Calculated properties

formula & symmetry & case & theory & remark & result \\
\hline
NiWO4 & P2/c & UUDD spin arrangement & r2SCAN & - & magnetization M 0.00 μ_B/atom \\
Ti2AlC MAX phase & P6_3/mmc & - & AM05 & - & density of states within about 0.2 eV of the Fermi energy 0.344 states/eV per atom \\
FeRhPdMn & I-4m2 & at 6 GPa & r2SCAN & doubtful: it relaxed to a cell whose proportions differ from the given one's by over 8% & density of states within about 0.2 eV of the Fermi energy 0.418 states/eV per atom; mean Fermi velocity ⟨vF⟩ 4.755 10⁵ m/s; spin polarization around the Fermi energy 22.58 %; maximum local spin moment 3.973 μ_B \\
SrPbH2O2ClBr & P3m1 & -0.8% uniaxial strain along [11-20] & PBEsol & - & directionally averaged hole effective mass (harmonic mean) 1.821 m0; E_strain 0.202 meV atom⁻¹; uniaxial stress (tension positive) -0.337 GPa \\
V3Se4 & P-1 & - & LDA & - & magnetization M 0.00 μ_B/atom \\
Fe2TeS6 & P42/mnm & at 15 GPa & r2SCAN & - & density of states within about 0.4 eV of the Fermi energy 0.423 states/eV per atom; spin polarization around the Fermi energy -28.40 %; maximum local spin moment 1.376 μ_B \\
Ru3Ni2Si5 & R-3m & - & PET-OMat-S (machine-learned potential) & - & heat of formation -0.37 eV per atom \\
IrCo6Pt & P-6m2 & - & PBEsol+SOC & - & density of states within about 0.2 eV of the Fermi energy 1.049 states/eV per atom; maximum local spin moment 1.608 μ_B; magnitude of the largest atomic orbital magnetic moment 0.082 μ_B \\
Ag2Al2GeO6 & C2/m & - & PBEsol & - & heat of formation -1.84 eV per atom \\
NiSi & P4/mmm & - & LDA & - & density of states within about 0.2 eV of the Fermi energy 0.425 states/eV per atom; mean Fermi velocity ⟨vF⟩ 5.216 10⁵ m/s \\
Ba2UAu2S5 & C2/m & - & PBEsol & - & average nearest-neighbor distance at the 4-coordinate Au site 2.477 angstrom \\
BaGeAs2O8 & C2/m & under biaxial strain of +1.6% in the (001) plane & r2SCAN & - & maximum first-shell As–neighbour separation r_max 1.726 angstrom; strain perpendicular to the (001) plane -0.831 % \\